Simulation summary

Within PBE+D3(BJ), selenium disulfide (C2, No. 5) (remark: doubtful) is found to have a me* of 0.35 m_e. Al₃InAsSb₃ (R3m, No. 160) was studied in DFT (r2SCAN), where its me* equals 0.16 m_e. Within PBE+D3(BJ), a two-dimensional crystal of Ga₃Se₂S (Cm, No. 8) (2-layer stack) is found to have a me* of 0.17 m_e. Within DFT-PBE, WMo2S6 (Cm) (remark: doubtful) is found to have a me* of 0.62 m_e.